{"formula": "K3NaO", "sg": "Cmcm", "xc": "r²SCAN", "net magnetization [μB per atom]": 0.00}